We ran rev-vdW-DF2 on O migration toward the surface in the Mo/Si-terminated tetragonal MoSi2(110) slab (O_sub → O_ads between lowest-energy sites, starting depth ≤ 2.15 Å, weakest-bound of 5 adatoms per cell (9.3 nm⁻²), the rest coadsorbed) (remark: not checked against measurements; metastable, as a structure with a displaced host atom lies lower; a whole plane shifted sideways, so it may depend on the slab's size; the highest saddle may be that of a move along the surface; the saddle leads to a state with a displaced host atom; the saddle leads to a state with another adatom moved; not the effective barrier, as the route passes a lower minimum that would trap the atom) and found that its transition-state energy relative to the initial state, excluding zero-point energy is 0.42 eV.